First-principles data

At the HSE level, Nb on Al's site in α-Al2O3 (space group R-3c) (charge 0, spin 1, about C3 symmetry, nucleus: Al with 6 O at 1.84 to 1.97 Å, 2.86 Å from the atom with the most spin, mean of 3 alike) (remark: the isotropic part lacks core polarization) shows a smallest-magnitude principal value of the ²⁷Al hyperfine tensor of 0.80 MHz, a principal ²⁷Al hyperfine coupling of second-largest magnitude of 0.88 MHz and a largest-magnitude principal value of the ²⁷Al hyperfine tensor of 2.96 MHz.
According to HSE, a complex of an yttrium atom occupying an aluminum lattice site and an yttrium atom occupying an aluminum lattice site in AlN (charge -1, spin 1/2, about Cs symmetry, nucleus: Al with 4 N at 1.82 to 1.91 Å, 3.13 Å from the atom with the most spin, mean of 2 alike) (remark: the isotropic part lacks core polarization) has a smallest-magnitude principal value of the ²⁷Al hyperfine tensor of 20.8 MHz, a principal ²⁷Al hyperfine coupling of second-largest magnitude of 21.2 MHz and a largest-magnitude principal value of the ²⁷Al hyperfine tensor of 23.7 MHz.
According to HSE, Ag on Zn's site next to Al on Zn's site in wurtzite ZnO (space group P63mc) (charge +1, spin 1/2, about C1 symmetry, nucleus: Al with 4 O at 1.75 to 1.79 Å, part of the defect, 3.46 Å from the atom with the most spin) (remark: the isotropic part lacks core polarization) has a smallest-magnitude principal value of the ²⁷Al hyperfine tensor of -0.29 MHz, a principal ²⁷Al hyperfine coupling of second-largest magnitude of -0.35 MHz and a largest-magnitude principal value of the ²⁷Al hyperfine tensor of 0.59 MHz.
At the HSE level, a complex of a scandium atom occupying a magnesium lattice site and an aluminum atom occupying a magnesium lattice site in MgO (charge +1, spin 1/2, about C2v symmetry, nucleus: Al with 6 O at 1.93 to 1.99 Å, part of the defect, 3.02 Å from the atom with the most spin) (remark: the isotropic part lacks core polarization) shows a smallest-magnitude principal value of the ²⁷Al hyperfine tensor of 65.4 MHz, a principal ²⁷Al hyperfine coupling of second-largest magnitude of 66.1 MHz and a largest-magnitude principal value of the ²⁷Al hyperfine tensor of 67.5 MHz.
At the HSE level, a complex of interstitial fluorine and an aluminum atom occupying a gallium lattice site in GaN (charge 0, spin 1/2, about Cs symmetry, nucleus: Al with 1 F at 1.72 Å and 3 N at 1.87 to 1.88 Å, part of the defect, 3.11 Å from the atom with the most spin) (remark: this charge is never the stable one; the isotropic part lacks core polarization) shows a smallest-magnitude principal value of the ²⁷Al hyperfine tensor of -1.49 MHz, a principal ²⁷Al hyperfine coupling of second-largest magnitude of -3.30 MHz and a largest-magnitude principal value of the ²⁷Al hyperfine tensor of -3.58 MHz.